Computed values

SrYCuSe2S [Cmcm] by DFT-r2SCAN -> highest polar LO phonon frequency 304 1/cm
Sr2CuWO6 [I4/m] by r²SCAN and HSE06 -> highest polar LO phonon frequency 789 1/cm
SrCa₂O₃ [P3̄m1] by DFT-r2SCAN -> highest polar LO phonon frequency 536 1/cm
cesium tribromide [Pnma] by r²SCAN and r²SCAN+rVV10 -> highest polar LO phonon frequency 230 1/cm
CuC2O2N2H10Cl2 [P-1] by r²SCAN+rVV10 and HSE06 -> highest polar LO phonon frequency 3392 1/cm
Ag2MgTiS4 [I-4] by DFT-r2SCAN -> highest polar LO phonon frequency 450 1/cm
CdAlAsSe [R3m] by r²SCAN and r²SCAN+rVV10 -> highest polar LO phonon frequency 377 1/cm
Ca₄SnSe₅ [C2/m] by r²SCAN and r²SCAN+rVV10 -> highest polar LO phonon frequency 256 1/cm
LiSrB₃S₆ [Cc] by DFT-r2SCAN -> highest polar LO phonon frequency 964 1/cm
Ca₂Ru₃O₈ [C2/m] by r²SCAN and HSE06 -> highest polar LO phonon frequency 708 1/cm
silver zinc tin sulfide [I4̄2m] by DFT-r2SCAN -> highest polar LO phonon frequency 354 1/cm
Ca₂(Se₂O₅)(SeO₃) [P1̄] by DFT-r2SCAN -> highest polar LO phonon frequency 928 1/cm
Ti3GeO8 [C222] by DFT-r2SCAN -> highest polar LO phonon frequency 851 1/cm
SrY2S4 [Pnma] by DFT-r2SCAN -> highest polar LO phonon frequency 364 1/cm
Ag₃CrO₄F [P4̄3m] by DFT-r2SCAN -> highest polar LO phonon frequency 919 1/cm
SrY2O4 [Pnma] by DFT-r2SCAN -> highest polar LO phonon frequency 628 1/cm